First-principles data

When gas-phase dissociative attachment (e + Fe(CO)3(NH3) → CO + Fe(CO)2(NH3)⁻) is calculated with B2GP-PLYP-D3(BJ)//ωB97X-D3(BJ) (remark: not checked against measurements; spin-contaminated; a ground state's spin is unsure), the thermochemical threshold E_th(0 K) is 1.62 eV.

When an O atom (bonded to 2 In, 1 Ga and 1 Zn; 3.28 Å from the defect) at interstitial H (charge -1; as a hydroxyl; nearest metals Zn at 2.6 Å, Zn at 2.7 Å, In at 2.7 Å, Ga at 3.1 Å and Ga at 3.3 Å) in InGaZnO4 with an amorphous structure is calculated with r2SCAN (remark: such values missed their lab check; a learned potential made the glass; metals trap two of the electrons, and in HSE06 such forms are almost never as stable as charge +1; includes a lasting rearrangement of the glass; the sign means little, as η is near 1), the ¹⁷O NMR quadrupolar coupling parameter C_Q is 3.15 MHz and the η_Q is 0.98.

When thermal ALD of TaSi2 on Si-terminated TaSi2(10-12) using TaCl5 and then SiH3CH3 (doses: 10 Pa for 2 s then 100 Pa for 10 s, with 5 s purges) is calculated with a mean-field microkinetic model on optB88-vdW//rev-vdW-DF2 (worse than guessing on published processes) (remark: this model missed its lab check; some by-products' volatility is assumed; saturation is unsure, as dense layers rebuild the surface; no growth of TaSi2, with solid TaC favoured; that may be false, as this functional puts deposition too far uphill), the net Si GPC at 100 °C is 0.00 atoms/nm² and the net Ta GPC at 100 °C is 0.00 atoms/nm².

We ran ωB97M-V/C-PCM//B3LYP-D4 on the reaction of Ge(OH)3(OGe(OH)3) with H2O2 in water to yield Ge(OH)3(OOH) and Ge(OH)4 (solutes in molecular (undissociated) form, 1 M in pure water, implicit solvation only) (remark: checked against only a few measurements) and found that its reaction free energy at 25 °C is 16.8 kJ/mol.

We ran HSE06 ΔSCF on r2SCAN+rVV10 geometries on a surface Zr atom (bonded to 6 O, and to F of the adsorbate; 1.4 Å below the adsorbate-free surface's top heavy atom) beside intact adsorbed hexafluoroacetylacetone (enol) on clean monoclinic ZrO2(-111) slab (surface coverage 0.75 nm⁻²) (remark: its lab check passed, but had no case like this; at best metastable, as a reacted form is lower; less sure for a transition metal in a compound) and found that its Zr 3d5/2 binding energy shift relative to the substrate peak is 0.19 eV.

We ran PBEsol + Boltzmann transport with a constant mean free path on LaZn2Al2 (space group I4/mmm, tetragonal) (r2SCAN-optimized geometry) (remark: the same calculation in r2SCAN missed its lab check; a component's sign depends on the scattering that is assumed) and found that its weak-field ordinary Hall coefficient at 295 K with the magnetic field along the a axis is 8.13 ×10⁻¹⁰ m³/C, its initial slope dρ_H/dB of the ordinary Hall resistivity at 295 K for B ∥ c (negative if electron-like) is 1.92 ×10⁻¹⁰ m³/C and its directional mean of the ordinary Hall coefficient for ω_cτ ≪ 1 at 295 K (R_H < 0 for electrons) is 6.06 ×10⁻¹⁰ m³/C.

When one Ar atom on free-standing monolayer h-BN with a ten-atom hole (two fused rings) whose 8 rim atoms each carry one H (the relaxed defect's two sides differ, and one is called the upper) is calculated with r2SCAN+rVV10 (remark: r2SCAN+rVV10 missed its lab check on the few such cases measured), the permeation TS energy (gas-phase reference) is 0.238 eV, the adsorption energy (in its physisorption well on the upper side, negative if bound) is -0.107 eV and the barrier to pass through the sheet from its physisorption well on the upper side is 0.34 eV.

We ran r2SCAN on an H atom (of a hydroxyl; nearest O at 0.992 and 1.71 Å; its O has Zn at 2.07 Å (which has 4 O), Zn at 2.11 Å (4 O), In at 2.23 Å (5 O)) at interstitial H (charge -1; as a hydroxyl; nearest metals Zn at 2.1 Å, In at 2.4 Å, Zn at 2.5 Å, Zn at 2.6 Å and Zn at 2.9 Å) in amorphous In-Ga-Zn oxide (In:Ga:Zn = 5:1:6) (remark: such values missed their lab check, which had only other elements; a learned potential made the glass; the structure isn't a minimum in HSE06; it may ionize in a larger cell; metals trap two of the electrons, and in HSE06 such forms are almost never as stable as charge +1; includes a lasting rearrangement of the glass) and found that its ²H QCC (C_Q) is 0.210 MHz and its η_Q is 0.07.

We ran harmonic transition-state theory on rev-vdW-DF2 on the reaction [CH3][N]1[Si]2[N]([CH3])[C]12[CH3]* → cyclo[C(CH3)(NCH3)N(CH3)Si]* on Ru(10-11) (remark: this method missed its lab check on barriers; a bond is so stretched that an adsorbate may be little more than its pieces; further bonds break past the saddle) and found that its log10 of the forward rate constant in s⁻¹ at 200 °C is 11.9, its log10 of the forward rate constant in s⁻¹ at 300 °C is 12.5 and its log10 of the forward rate constant in s⁻¹ at 400 °C is 12.9.

We ran transition-state theory on rev-vdW-DF2//r2SCAN+rVV10 on the reaction O-H* + Ru(EtCp)2 → O-Ru(EtCp)* + EtCpH (Ru(EtCp)2 = bis(ethylcyclopentadienyl)ruthenium) at a full inhibitor layer of acetic acid (bound by AcOH + OH* → C2H3O2* + H2O; 3.9 per nm²), less one molecule per cell, on a-Ta2O5 with a surface OH coverage of 4.7 per nm² (lateral cell area 1.27 nm², under 10 Pa of gas) (remark: not checked against measurements; one patch of a glass that a learned potential made; other bonds change too; the slab has a lower form; with estimated vibrations) and found that its E_a for desorption of the gaseous product (Arrhenius, 250 °C) is 1.05 eV and its decadic logarithm of the rate constant for release of the gaseous product from the surface in s⁻¹ at 250 °C is 9.5.

When interstitial O next to interstitial O in β-Ga2O3 (space group C2/m, monoclinic) (charge -2, Ci symmetry, local vibrational mode: the only one, mainly a stretch of O-O) is calculated with r2SCAN (remark: its lab check passed, but had no case like this), the mode frequency (harmonic) is 1028 1/cm and the harmonic wavenumber ν̃ of the doubly ¹⁸O-labelled defect (both ¹⁶O replaced) is 970 1/cm.

We ran scalar-relativistic ωB97M-V on an isolated neutral Sr–Tl atom pair (zero of energy at infinitely separated atoms, lowest electronic state obtained) (remark: not checked against measurements) and found that its interaction energy at a separation of 0.35 Å is 10437.3 eV, its interaction energy at a separation of 0.4 Å is 7202.4 eV, its interaction energy at a separation of 0.45 Å is 5059.0 eV, its interaction energy at a separation of 0.5 Å is 3605.5 eV, its interaction energy at a separation of 0.6 Å is 1970.2 eV and its interaction energy at a separation of 0.7 Å is 1159.6 eV.

When gaseous AsH2Me⁺ (doublet, cation of: methylarsine) is calculated with ωB97X-D3(BJ), the centre-to-ligand As–H distance is 1.496 Å, the As–C distance is 1.912 Å, the C–As–H angle is 114 ° and the H-As-H bond angle is 109 °.

We ran HSE06 ΔSCF on r2SCAN+rVV10 geometries on an N atom (bonded to 3 H, and to Al of the surface) of intact adsorbed NH3 on am-Al2O3 with a surface F concentration of 7.2 at./nm² (surface coverage 0.90 nm⁻²) (remark: not checked against measurements; one small patch, and a learned potential made the glass; the surface is metastable, as it has a lower form; a bond of the surface opens) and found that its N 1s binding energy shift relative to N bonded to 3 H in gas-phase NH3 is 2.41 eV.

We ran PBE0-D3(BJ)//ωB97X-D3(BJ) on gaseous SnMe(NH2)3 (name: triamido(methyl)tin) (remark: not checked against measurements) and found that its ionisation energy (vertical) is 8.58 eV and its adiabatic ionization energy (AIE) is 7.98 eV.

We ran ωB97M-V/SMD//B3LYP-D4 with 12 explicit outer waters and a learned potential's vibrations on the aqueous conversion of [Bi(OH)(H2O)5]²⁺ (pentagonal pyramidal, singlet) to [Bi(OH)(H2O)6]²⁺ (pentagonal bipyramidal, singlet) (stoichiometry completed with H₂O(l)) (remark: not checked against measurements; unsure by about 10 kJ/mol) and found that its standard Gibbs energy change (ΔG°, 25 °C) is 4.0 kJ/mol.

When gaseous MoCl(PMe3) (name: chloro(trimethylphosphine)molybdenum) is calculated with ωB97X-D3(BJ), the Mo partial atomic charge (Hirshfeld) is 0.17 e, the Cl partial atomic charge (Hirshfeld) is -0.39 e, the Hirshfeld charge on the trimethylphosphine ligand is 0.22 e, the Hirshfeld spin population on the Mo atom is 4.55, the Hirshfeld spin population on the Cl atom is 0.14 and the Hirshfeld ρ_spin(PMe3) is 0.31.

We ran PBEsol on Ca-substituted perovskite BaTiO3 (5 Ca on Ba sites per 8 formula units) (one SQS realization, cell and positions fully optimized at 0 GPa, Pmm2, axes a_pc ≤ b_pc ≤ c_pc) (remark: the same calculation in PBEsol on the r2SCAN+rVV10 structure missed its lab check) and found that its ε_∞ along a is 6.03, its ε^∞_bb is 6.04 and its optical permittivity ε_∞ along c is 5.35.

We ran rev-vdW-DF2 on the reaction CH3OH* + Br* → CH3O* + HBr* on Mo(110) (remark: this method missed its lab check) and found that its activation barrier from reactants adsorbed at infinite separation is 1.31 eV.

When the recoil ejection of F from the surface of Si(100)-(2×1), with one Cl on each dimer atom, then modified (Cl replaced by F: 0.8 per nm²) (kick along the outward normal to the F atom, which has 1 F-Si bond to the surface and lies 0.44 Å below the highest atom, 1.18 nm² cell at 0 K, one trajectory after a recoil of 6.88 eV) is calculated with r2SCAN molecular dynamics, the force pulling the F atom back toward the surface at 6.75 fs is 4.10 eV/Å, the force pulling the F atom back toward the surface at 14.91 fs is 3.13 eV/Å, the force pulling the F atom back toward the surface at 25.34 fs is 2.22 eV/Å, the force pulling the F atom back toward the surface at 36.36 fs is 1.16 eV/Å and the force pulling the F atom back toward the surface at 52.53 fs is 0.41 eV/Å.

When F2 adsorbed on a free monolayer of MoS2 (coverage 0.72 per nm², reacted: split into 2 × F (on S), 1 F-F bond opened) is calculated with ωB97M-V//r2SCAN+rVV10 (remark: not checked against measurements; other products may be lower), the E_ads for reactive adsorption from the gas phase (negative if exothermic) is -1.62 eV.

We ran LDA on antipolar orthorhombic (Pbca) HfO2 with Ti on 6.25% of the cation sites (clamped to the polar phase's (001) plane at +3% biaxial strain, in its own lowest orientation, one quasi-random Hf30Ti2O64 cell) (remark: not checked against measurements) and found that its shortest lattice parameter of the pseudocubic cell is 4.810 Å, its median of the three pseudocubic lattice parameters is 5.107 Å and its longest edge of the pseudocubic cell is 5.325 Å.

We ran r2SCAN on a Ga atom (bonded to 5 O at 1.85 to 1.99 Å) in amorphous In-Ga-Zn-O (In:Ga:Zn = 2:3:1) (melt-quench model no. 2, without defects) (remark: such values missed their lab check; a learned potential made the glass) and found that its ⁷¹Ga quadrupolar coupling constant C_Q is -6.7 MHz and its η_Q is 0.56.

When a Hf-for-Si substitution next to a F-for-O substitution in quartz (SiO2) (space group P3221, trigonal) (charge -1, atom: Hf with 3 O at 1.95 to 2.00 Å and 1 F at 1.97 Å, part of the defect) is calculated with HSE06 ΔSCF on r2SCAN geometries (remark: such values missed their lab check, which had only other elements; the frozen core may make Hf's shifts 10 to 20% too large), the Hf 4f BE shift referenced to the hafnium-on-silicon defect with charge 0 is -1.56 eV.